Computed values

Crystal & Symmetry & System & Method & Remark & Result \\
\hline
a (001) superlattice of perovskite SrTiO3 and SrHfO3 & - & 3 and 1 cation planes in turn, stress-free, space group Pc, pseudocubic axes a ≤ b & PBEsol & not checked against measurements; its symmetry isn't settled & a 3.945 Å; b-axis length 3.945 Å; c-axis lattice constant 3.934 Å; V/f.u. 61.21 Å3; average cation–anion–cation bond angle between linked octahedra 166.5 deg; greatest deviation of any interaxial angle from 90° 0.1 deg \\
CH3O on the cymene-covered Ru(0001) surface (0.6 cymene nm⁻²) & - & 1.59 nm² cell, cymene: p-cymene & optB88-vdW//rev-vdW-DF2 & the same calculation in rev-vdW-DF2 missed its lab check on clean surfaces & formation energy w.r.t. CH4(g) + H2O(g) + H2(g) 0.35 eV \\
AlN(0001), with three F for every four top Al atoms & - & etch step *AlF + HCl(g) → *AlF-Cl + H (on 1 N), where Cl is shared with Al (HCl splitting its H-Cl bond), at a site with one Al that starts bonded to F at 1.67, N at 1.91, N at 1.93 and N at 1.93 Å, 1.00 nm² cell & r2SCAN+rVV10 & not checked against measurements; a higher saddle may lie on the way; a lower path may exist; the molecule first splits at other atoms; the polar slab has an unscreened field; the saddle covers only a later part of the step & E_act (adsorbed reactants → TS) 1.46 eV; TS energy relative to isolated reactants 0.23 eV \\
amorphous In-Ga mixed oxide with a molar In-to-Ga ratio of 1:1 & - & Ga atom (with a share of the trapped electrons; neighbours O at 1.85, 1.89 and 1.96 Å; nearest metal In at 2.63 Å; 1.43 Å from the defect) at an O vacancy (charge 0; the missing O was bonded to 1 In and 2 Ga; nearest metals Ga at 1.4 Å, In at 1.9 Å, Ga at 2.2 Å, In at 3.6 Å and Ga at 3.7 Å) & r2SCAN & not checked against measurements; a learned potential made the glass; with the core hole its sign may differ & initial-state ΔBE(Ga 1s) vs. the Ga mean in the defect-free film 0.15 eV; Ga 1s BE shift (initial state only, same atom, defective minus pristine) 0.23 eV \\
ordered Hf0.5Zr0.5O2 & No. 7 & La_Hf–Al_Zr, polar orthorhombic phase, Hf and Zr in alternate (001) planes, charge -1, spin 1/2, about C1 symmetry, nucleus: La with 8 O at 2.32 to 2.77 Å, part of the defect, 2.49 Å from the atom with the most spin & HSE06 & this charge is never the stable one; the isotropic part lacks core polarization & smallest-magnitude principal value of the ¹³⁹La hyperfine tensor 24.9 MHz; lanthanum-139 principal hyperfine constant A2 (second largest in magnitude) 25.3 MHz; lanthanum-139 principal hyperfine constant Azz (largest in magnitude) 80.1 MHz \\
amorphous mixed oxide of indium, gallium and zinc in the atomic proportions 1:2:1 & - & Ga atom (bonded to 4 O at 1.82 to 1.86 Å), sample 7, generated by quenching, no defect introduced & r2SCAN with semicore states & such values missed their lab check; a learned potential made the glass & ⁷¹Ga quadrupole coupling constant (C_Q) 12.9 MHz \\
surface reaction CO2* → CO* + O* over θ-CuAl2(101) (Al/Cu termination) & - & - & RPBE//rev-vdW-DF2 & the surface itself rearranges & energy barrier for the surface reaction from the adsorbed initial state 0.43 eV; apparent activation energy relative to the gas-phase reactant 0.51 eV \\
wurtzite ZnS with Mg on 4.17% of the cation sites & - & stress-free, one quasi-random Zn46Mg2S48 cell, single domain & PBEsol & not checked against measurements & 33 component of the piezoelectric stress tensor e 0.19 C m⁻²; 31 component of the piezoelectric stress tensor e -0.16 C m⁻²; 15 component of the piezoelectric stress tensor e -0.11 C m⁻²; effective e31 of a clamped film -0.22 C m⁻² \\